DFT results

formula  space group  functional  θD from the mean sound velocity [K]
WIn2AsO8  Cmmm  DFT (PBEsol)  483.8